* titanium nitride (Fm-3m, #225), (100) cleavage through a layer of substitutional P on N sites, 2.79 P/nm² (1 per 4 in-plane primitive cells), charge-neutral cell, cleavage between planes 2.12 Å apart, Ti and N outermost on both faces, P in the intact crystal before cleaving: r2SCAN QTAIM atomic charge q(P) -1.44 e, nearest P–Ti separation 2.26 Å, elongation along the sheet normal 0.19 Å
* silicon (Fd-3m, #227), (111) cleavage through a layer of substitutional P on Si sites, P at the cleaved surface after relaxation, P areal density 3.9 nm⁻², i.e. 1 per 2 in-plane primitive cells, uncharged cell, interlayer spacing 2.36 Å at the cut: r2SCAN QTAIM atomic charge q(P) -1.17 e, nearest P–Si separation 2.318 Å, vertical position of P with respect to the outermost host atom (positive outward) 0.21 Å, magnetic moment on the P atom 0.01 μB
* zinc blende indium phosphide, substitutional Si on the In site complexed with substitutional O on the P site (SiIn–OP), q = 0: r2SCAN net atomic charge from Bader analysis for one P atom 4.8 Å from the center of the defect -0.82 e, mean QTAIM charge q(P) of 2 atoms 5.3 Å from the centre of the defect -0.83 e, net atomic charge from Bader analysis for one In atom 5.3 Å from the center of the defect 0.83 e, net atomic charge from Bader analysis for one In atom 6.2 Å from the center of the defect 0.81 e
* cubic gallium phosphide, substitutional Re on the Ga site (ReGa), q = 0: r2SCAN mean QTAIM charge q(P) of 4 atoms 2.3 Å from the centre of the defect -0.67 e, net atomic charge from Bader analysis for one Ga atom 3.8 Å from the center of the defect 0.77 e, mean QTAIM charge q(Ga) of 11 atoms 3.9 Å from the centre of the defect 0.78 e
* cobalt disilicide (Fm-3m, #225), bound P–vacancy pair, with the vacancy on the Co site,, P in 8-fold Si coordination: r2SCAN QTAIM atomic charge q(P) -1.66 e, QTAIM atomic basin volume of P 19.2 Å^3
* TaSi2 (P6222), P migration by the interstitial mechanism, on the way P takes a site of Si and pushes that atom out, at the highest saddle for diffusion along [001], P next to 4 Si and 5 Ta, host Si displaced off the lattice sites: r2SCAN QTAIM atomic charge q(P) -1.23 e, QTAIM atomic basin volume of P 16.0 Å^3
* zircon-type hafnium silicate, Hf vacancy complexed with substitutional P on the Si site (VHf–PSi), charge -1, atom: P with 4 O at 1.50 to 1.56 Å, part of the defect: r2SCAN net Bader charge on P in the ground state 3.73 e